Calculated properties

Within HSE06 (partly with r²SCAN force constants) + T-matrix and Boltzmann transport, substitutional selenium on the oxygen site (Se(O)) in bixbyite In2O3 (neutral) (remark: the same calculation in r2SCAN missed its lab check) is found to have a lattice heat conductivity for 1 × 10¹⁷ defects per cubic centimetre at 300 K of 12.8 W/m-K, a κ_ph (T = 300 K, n_def = 1 × 10¹⁸ cm⁻³) of 12.7 W/m-K, a κ_lat(300 K) at a defect concentration of 1×10¹⁹ cm⁻³ of 12.4 W/m-K, a κ_latt(300 K) at a defect concentration of 1×10²⁰ cm⁻³ of 10.3 W/m-K and a lattice thermal conductivity (LTC) with 1 × 10^21 defects/cm^3 at T = 300 K of 6.22 W/m-K.
Substitutional sodium on the carbon site (Na(C)) in 4H-SiC (4H polytype, hexagonal (h) C site, charge +3, Na relaxed off the site, like an interstitial beside a vacancy, no free-carrier scattering, averaged over directions) was studied in HSE06 (partly with r²SCAN force constants) + T-matrix and Boltzmann transport (remark: the same calculation in r2SCAN missed its lab check on dopants that give free carriers; the defect's scattering is probably a little low; rough, as it's largely extrapolated to long waves; from a small supercell, whose images affect the defect strongly), where its lattice thermal conductivity (LTC) with 1 × 10^21 defects/cm^3 at T = 300 K equals 44.3 W/m-K.
Substitutional silicon on the nitrogen site (Si(N)) in w-AlN (charge -1, no free-carrier scattering, averaged over directions) was studied in r²SCAN + T-matrix and Boltzmann transport (remark: this method missed its lab check on dopants that give free carriers; the defect's scattering is probably a little low; the change in the bonds probably reaches beyond the atoms calculated), where its lattice heat conductivity for 1 × 10¹⁷ defects per cubic centimetre at 300 K equals 343 W/m-K, its κ_ph (T = 300 K, n_def = 1 × 10¹⁸ cm⁻³) equals 334 W/m-K, its κ_lat(300 K) at a defect concentration of 1×10¹⁹ cm⁻³ equals 276 W/m-K, its κ_latt(300 K) at a defect concentration of 1×10²⁰ cm⁻³ equals 145 W/m-K and its lattice thermal conductivity (LTC) with 1 × 10^21 defects/cm^3 at T = 300 K equals 51.2 W/m-K.
An interstitial oxygen atom (O(i)) in cubic GaP (neutral, 1e20 defects/cm³) was studied in HSE06 (partly with r²SCAN force constants) + T-matrix and Boltzmann transport (remark: the same calculation in r2SCAN missed its lab check; rough, as an atom is too loosely held to be harmonic), where its 300 K lattice thermal conductivity with phonon MFPs boundary-limited to 20 nm equals 6.88 W/m-K, its 300 K lattice thermal conductivity with phonon MFPs boundary-limited to 100 nm equals 15.4 W/m-K and its 300 K lattice thermal conductivity with phonon MFPs boundary-limited to 1000 nm equals 30.4 W/m-K.
Within PBEsol (partly with r²SCAN force constants) + T-matrix and Boltzmann transport, Mn on Si's site in β-Si3N4 in P63/m (charge -2, 5 unpaired electrons, no free-carrier scattering, 1e20 defects/cm³, averaged over directions) (remark: the same calculation in r2SCAN missed its lab check on dopants that give free carriers; the defect's scattering is probably a little low; leaves out scattering by the defect's spin or reorientation; may not be converged in the phonon mesh; this method makes the pure crystal's conductivity far too high) is found to have a κ_lat at 300 K with the defect modeled as a pure force-constant perturbation of 72.9 W/m-K.
An interstitial tungsten atom (W(i)) in diamond cubic Si (neutral, 1e20 defects/cm³) was studied in HSE06 (partly with r²SCAN force constants) + T-matrix and Boltzmann transport (remark: the same calculation in r2SCAN missed its lab check; from a small supercell, whose images affect the defect strongly), where its 300 K lattice thermal conductivity with phonon MFPs boundary-limited to 20 nm equals 10.9 W/m-K, its 300 K lattice thermal conductivity with phonon MFPs boundary-limited to 100 nm equals 17.7 W/m-K and its 300 K lattice thermal conductivity with phonon MFPs boundary-limited to 1000 nm equals 24.5 W/m-K.
Substitutional sodium on the boron site (Na(B)) in cubic BN in F-43m, No. 216 (charge +1, 3 unpaired electrons, no free-carrier scattering, 1e20 defects/cm³) was studied in r²SCAN + T-matrix and Boltzmann transport (remark: this method missed its lab check on dopants that give free carriers; the defect's scattering is probably a little low; leaves out scattering by the defect's spin or reorientation), where its 300 K lattice thermal conductivity with phonon MFPs boundary-limited to 20 nm equals 54.7 W/m-K, its 300 K lattice thermal conductivity with phonon MFPs boundary-limited to 100 nm equals 131 W/m-K and its 300 K lattice thermal conductivity with phonon MFPs boundary-limited to 1000 nm equals 223 W/m-K.
Within r²SCAN + T-matrix and Boltzmann transport, substitutional tin on the gallium site (Sn(Ga)) in hexagonal GaN (charge +1, no free-carrier scattering, 1e20 defects/cm³, averaged over directions) (remark: this method missed its lab check on dopants that give free carriers; the defect's scattering is probably a little low) is found to have a 300 K lattice thermal conductivity with phonon MFPs boundary-limited to 20 nm of 18.3 W/m-K, a 300 K lattice thermal conductivity with phonon MFPs boundary-limited to 100 nm of 45.0 W/m-K and a 300 K lattice thermal conductivity with phonon MFPs boundary-limited to 1000 nm of 93.7 W/m-K.
Substitutional rhenium on the silicon site (Re(Si)) in zinc blende Ge0.5Si0.5 (ordered model, charge -1, no free-carrier scattering, 1e20 defects/cm³) was studied in PBEsol (partly with r²SCAN force constants) + T-matrix and Boltzmann transport (remark: the same calculation in r2SCAN missed its lab check on dopants that give free carriers; the real, disordered material conducts heat much less well), where its LTC at 300 K with the defect modelled solely by its mass difference ΔM equals 40.7 W/m-K and its κ_lat at 300 K with the defect modeled as a pure force-constant perturbation equals 64.2 W/m-K.
Within HSE06 (partly with r²SCAN force constants) + T-matrix and Boltzmann transport, yttrium on a lattice site (Y(C)) in diamond (C) (charge -1, no free-carrier scattering, 1e20 defects/cm³) (remark: the same calculation in r2SCAN missed its lab check on dopants that give free carriers; from a small supercell, whose images affect the defect strongly) is found to have a LTC at 300 K with the defect modelled solely by its mass difference ΔM of 614 W/m-K and a κ_lat at 300 K with the defect modeled as a pure force-constant perturbation of 530 W/m-K.
Substitutional phosphorus on the arsenic site (P(As)) in zinc blende AlAs in F-43m, No. 216 (neutral, 1e20 defects/cm³) was studied in HSE06 (partly with r²SCAN force constants) + T-matrix and Boltzmann transport (remark: the same calculation in r2SCAN missed its lab check), where its 300 K lattice thermal conductivity with phonon MFPs boundary-limited to 20 nm equals 8.22 W/m-K, its 300 K lattice thermal conductivity with phonon MFPs boundary-limited to 100 nm equals 20.1 W/m-K and its 300 K lattice thermal conductivity with phonon MFPs boundary-limited to 1000 nm equals 43.1 W/m-K.
Within HSE06 (partly with r²SCAN force constants) + T-matrix and Boltzmann transport, As on Ge's site in rutile GeO2 in P42/mnm (charge +1, no free-carrier scattering, 1e20 defects/cm³, averaged over directions) (remark: the same calculation in r2SCAN missed its lab check on dopants that give free carriers; the change in the bonds probably reaches beyond the atoms calculated) is found to have a LTC at 300 K with the defect modelled solely by its mass difference ΔM of 52.4 W/m-K.
Substitutional nitrogen on the oxygen site (N(O)) in rutile SnO2 in P42/mnm, No. 136 (neutral, 1 unpaired electron, averaged over directions) was studied in r²SCAN + T-matrix and Boltzmann transport (remark: this method missed its lab check; leaves out scattering by the defect's spin or reorientation), where its lattice heat conductivity for 1 × 10¹⁷ defects per cubic centimetre at 300 K equals 47.1 W/m-K, its κ_ph (T = 300 K, n_def = 1 × 10¹⁸ cm⁻³) equals 47.1 W/m-K, its κ_lat(300 K) at a defect concentration of 1×10¹⁹ cm⁻³ equals 47.0 W/m-K, its κ_latt(300 K) at a defect concentration of 1×10²⁰ cm⁻³ equals 45.6 W/m-K and its lattice thermal conductivity (LTC) with 1 × 10^21 defects/cm^3 at T = 300 K equals 36.9 W/m-K.
Substitutional lithium on the zinc site (Li(Zn)) in rhombohedral ZnInGaO4 in R3m, No. 160 (ordered model, charge -1, no free-carrier scattering, 1e20 defects/cm³, averaged over directions) was studied in PBEsol (partly with r²SCAN force constants) + T-matrix and Boltzmann transport (remark: the same calculation in r2SCAN missed its lab check on dopants that give free carriers; the real, disordered material conducts heat much less well), where its LTC at 300 K with the defect modelled solely by its mass difference ΔM equals 21.8 W/m-K.
Be on B's site in zinc-blende BP in F-43m (charge -1, no free-carrier scattering, 1e20 defects/cm³) was studied in PBEsol (partly with r²SCAN force constants) + T-matrix and Boltzmann transport (remark: the same calculation in r2SCAN missed its lab check on dopants that give free carriers), where its 300 K lattice thermal conductivity with phonon MFPs boundary-limited to 20 nm equals 30.0 W/m-K, its 300 K lattice thermal conductivity with phonon MFPs boundary-limited to 100 nm equals 80.3 W/m-K and its 300 K lattice thermal conductivity with phonon MFPs boundary-limited to 1000 nm equals 188 W/m-K.
Substitutional arsenic on the zinc site (As(Zn)) in wurtzite ZnO (charge +3, no free-carrier scattering, 1e20 defects/cm³, averaged over directions) was studied in HSE06 (partly with r²SCAN force constants) + T-matrix and Boltzmann transport (remark: the same calculation in r2SCAN missed its lab check on dopants that give free carriers; the defect's scattering is probably a little low), where its 300 K lattice thermal conductivity with phonon MFPs boundary-limited to 20 nm equals 7.30 W/m-K, its 300 K lattice thermal conductivity with phonon MFPs boundary-limited to 100 nm equals 11.7 W/m-K and its 300 K lattice thermal conductivity with phonon MFPs boundary-limited to 1000 nm equals 18.6 W/m-K.